Computed values

Formula, Symmetry, Case, Method, Result
Sr4Pt6O19, I23, "wavelength: 633, thickness: 10", DFT (PBEsol), "volume-normalized absorption cross-section of a small spherical particle in water, averaged over λ = 400–700 nm 5.4 μm² per μm³; volume-normalized absorption cross-section of a small spherical particle in water, averaged over λ = 700–1350 nm 8.4 μm² per μm³; imaginary part of the interband dielectric function averaged over 800–2500 nm 4.8"
Ag2SiO3, P212121, -, r2SCAN meta-GGA, rigidity modulus 19 GPa; elastic modulus 55 GPa
Ti3Li4S8, "R-3m, #166", -, r2SCAN meta-GGA, high-frequency dielectric constant 15.39; wavenumber of the lowest optical phonon at the Γ point -129 1/cm; highest phonon frequency at Γ with the non-analytical term correction 410 1/cm
Si2O3Br2, I213, -, r2SCAN meta-GGA, V/N 22.7 Å³/atom
Mg3VO4, P2/c, -, "r2SCAN+U, at 300 K with vibrations", V(300 K) from r2SCAN+U including phonons 9.64 Å³/atom
GaGeSe, "R-3m, #166", -, r2SCAN+D4 with independent particles and HSE06's gap, polarization-dependent absorption edge shift 0.95 eV; theoretical maximum solar cell efficiency for a film 500 nm thick 25.7 %; independent-particle electronic dielectric constant 9.14; α(589 nm) 2.86 per μm
MgCs2P2O6, "R-3m, #166", -, HSE06 hybrid DFT, calculated E_g (direct) 6.51 eV; calculated band gap with SOC 6.46 eV
PbZnCs2(310), "Cmcm, #63", -, r2SCAN meta-GGA, surface energy γ 0.20 J m-2
VO2F, "Cc, #9", -, r2SCAN meta-GGA, high-frequency dielectric constant 4.79; wavenumber of the lowest optical phonon at the Γ point 72 1/cm; highest phonon frequency at Γ with the non-analytical term correction 1054 1/cm; mean infrared-active phonon frequency 161 1/cm
ordered Sn0.2Si0.8, "Cmcm, #63", -, r2SCAN meta-GGA, bulk elastic modulus 79 GPa
Zn2AgKAs2Se6, "I222, #23", temperature: 300, r2SCAN meta-GGA, "maximum directional lattice thermal conductivity at room temperature from the Boltzmann transport equation with r2SCAN 0.56 W/(m K); κ_L (avg., isotopically pure, 300 K, r2SCAN-BTE) 0.53 W/(m K); relative weight of four-phonon processes in the scattering of heat-conducting phonons at room temperature (r2SCAN Boltzmann transport) 25.5 %; Λ_50 at room temperature (phonon BTE, r2SCAN) 15.2 nm; lattice thermal conductivity along the a axis at room temperature from the Boltzmann transport equation with r2SCAN 0.45 W/(m K); b-axis κ_l at room temperature obtained by solving the BTE with the r²SCAN functional 0.56 W/(m K)"
IrO3(10-11), "P6_322, #182", -, r2SCAN meta-GGA, surface energy γ 1.20 J m-2